Computed values

TASK run on GaAg₂BO₄ [I4̄] finished: calculated direct–fundamental bandgap difference (TASK) = 0.34 eV
TASK run on Os₅Ga₂Si₆ (osmium gallium silicide) [I4₁22] finished: calculated direct–fundamental bandgap difference (TASK) = 0.17 eV
TASK run on LiAlC (lithium aluminum carbide) [F4̄3m] finished: calculated direct–fundamental bandgap difference (TASK) = 2.73 eV
TASK run on SiN₂ [Pa3̄] finished: calculated direct–fundamental bandgap difference (TASK) = 0.57 eV
TASK run on AgGaCl₄ (silver gallium chloride) [P4̄2c] finished: calculated direct–fundamental bandgap difference (TASK) = 0.00 eV
TASK run on Li3Ta8Ru3Ir5Sn3Ge5 [R3m] finished: calculated direct–fundamental bandgap difference (TASK) = 0.00 eV